the gas-phase dissociation CoClBr⁺ → CoBr + Cl⁺ by ωB97M-V//ωB97X-D3(BJ) (remark: not checked against measurements) -> energy of dissociation at 0 K 6.47 eV
the gas-phase dissociation ZrCl4(NMe3)⁻ → ZrCl3(NMe3)⁻ + Cl by ωB97M-V//ωB97X-D3(BJ) (remark: not checked against measurements; a ground state's spin is unsure) -> energy of dissociation at 0 K 5.36 eV
the gas-phase dissociation SnMe3(SiH3)⁺ → SnMe2(SiH3)⁺ + CH3 by ωB97M-V//ωB97X-D3(BJ) (remark: not checked against measurements) -> energy of dissociation at 0 K 0.94 eV
GeI₃⁻ + H dissociation channel of isolated GeHI₃⁻ by ωB97M-V//ωB97X-D3(BJ) (remark: not checked against measurements) -> energy of dissociation at 0 K 1.26 eV
the gas-phase dissociation SiOFBr⁻ → SiFBr + O⁻ by ωB97M-V//ωB97X-D3(BJ) (remark: not checked against measurements) -> energy of dissociation at 0 K 5.54 eV
gas-phase dissociation Rh(allyl)3⁻ (rearranged) → Rh(allyl)2 + allyl⁻ by ωB97M-V//ωB97X-D3(BJ) (remark: not checked against measurements) -> energy of dissociation at 0 K 1.63 eV
the gas-phase dissociation BCl2(Me-amd)⁻ → BCl2⁻ + Me-amd, Me-amd: N,N'-dimethylacetamidinato by ωB97M-V//ωB97X-D3(BJ) (remark: not checked against measurements) -> energy of dissociation at 0 K 4.08 eV
gas-phase dissociation HfCp(NH2)3⁻ → Hf(NH2)3⁻ + Cp by ωB97M-V//ωB97X-D3(BJ) (remark: not checked against measurements; the ion is at best metastable) -> energy of dissociation at 0 K 3.37 eV
gas-phase dissociation Ga(EtCp)Me2⁺ (rearranged) → GaMe2 + EtCp⁺ by ωB97M-V//ωB97X-D3(BJ) (remark: not checked against measurements; a ground state's spin is unsure) -> energy of dissociation at 0 K 3.47 eV
loss of CO⁺ from gaseous RhH(CO)⁺ to leave neutral RhH by ωB97M-V//ωB97X-D3(BJ) (remark: not checked against measurements) -> energy of dissociation at 0 K 8.03 eV
gas-phase dissociation GaH(NMe3)⁺ → Ga(NMe3) + H⁺ by ωB97M-V//ωB97X-D3(BJ) (remark: not checked against measurements) -> energy of dissociation at 0 K 9.67 eV
the gas-phase dissociation SiCl3(O2CH)⁺ → SiCl2(O2CH)⁺ + Cl by ωB97M-V//ωB97X-D3(BJ) (remark: not checked against measurements) -> energy of dissociation at 0 K 0.81 eV
the gas-phase dissociation SiF(NH3)⁻ (in loosely held pieces) → Si(NH3) + F⁻ by ωB97M-V//ωB97X-D3(BJ) (remark: not checked against measurements) -> energy of dissociation at 0 K 2.87 eV
gas-phase dissociation Ta(NEt2)2⁻ → Ta(NEt2)⁻ + NEt2 by ωB97M-V//ωB97X-D3(BJ) (remark: not checked against measurements; a ground state's spin is unsure) -> energy of dissociation at 0 K 3.84 eV
gas-phase release of a singly charged hydrogen cation from H₂NCH₂CH₂NH₂⁺ to form NH₂CHCH₂NH₂, parent molecule: ethylenediamine by ωB97M-V//ωB97X-D3(BJ) (remark: not checked against measurements) -> energy of dissociation at 0 K 9.24 eV
gas-phase release of a singly charged fluorine cation from ZrF₄⁺ to form ZrF₃ by ωB97M-V//ωB97X-D3(BJ) (remark: not checked against measurements) -> energy of dissociation at 0 K 10.33 eV
gas-phase release of a singly charged iodine cation from SnHI⁺ to form SnH by ωB97M-V//ωB97X-D3(BJ) (remark: not checked against measurements) -> energy of dissociation at 0 K 4.21 eV
gas-phase dissociation Ga(vinyl)3⁺ → Ga(vinyl)2⁺ + C2H3 by ωB97M-V//ωB97X-D3(BJ) (remark: not checked against measurements) -> energy of dissociation at 0 K 0.92 eV
gas-phase dissociation Si(NMe2)(OEt)⁺ → Si(NMe2) + OEt⁺ (rearranged) by ωB97M-V//ωB97X-D3(BJ) (remark: not checked against measurements) -> energy of dissociation at 0 K 2.85 eV
gas-phase dissociation Ru(CO)(CNMe)⁺ → Ru(CO) + CNMe⁺, CNMe: methyl isocyanide by ωB97M-V//ωB97X-D3(BJ) (remark: not checked against measurements; unsure, as CCSD(T) disagrees) -> energy of dissociation at 0 K 6.85 eV
gas-phase dissociation TiCpMe3⁺ (rearranged) → TiCpMe2⁺ + CH3 by ωB97M-V//ωB97X-D3(BJ) (remark: not checked against measurements) -> energy of dissociation at 0 K 2.78 eV
the gas-phase dissociation GeH2(py)⁺ → GeH(py) + H⁺, py: pyridine by ωB97M-V//ωB97X-D3(BJ) (remark: not checked against measurements) -> energy of dissociation at 0 K 9.59 eV
the gas-phase dissociation Sc(SH)⁻ → Sc + SH⁻ by ωB97M-V//ωB97X-D3(BJ) (remark: not checked against measurements) -> energy of dissociation at 0 K 1.95 eV
gas-phase dissociation GeMe3(OSiH3)⁺ → GeMe2(OSiH3) + CH3⁺ by ωB97M-V//ωB97X-D3(BJ) (remark: not checked against measurements) -> energy of dissociation at 0 K 3.96 eV